First-principles data

Formula & System & Method & Shortest C_ads–Ru_surf bond distance [angstrom] \\
\hline
CO on (1×1)-H/Ru(0001), H at fcc sites & coverage 0.99 per nm², intact & rev-vdW-DF2 & 1.86 \\